Calculated properties

MnNi₃Y₂Ge₄ (P4̄m2), (001) biaxial strain, ε = -2.4% by r²SCAN => magnetic moment 0.38 μB/atom
Ba2PdNiSb2 (P-6m2), +2.4% biaxial strain in the (0001) plane by r²SCAN => magnetic moment 0.09 μB/atom
CoIr₃ (I4/mmm) by r²SCAN => magnetic moment 0.66 μB/atom
ZrFe₄Hf (F4̄3m), +2% uniaxial deformation along [001] by r2SCAN+rVV10 => magnetic moment 1.21 μB/atom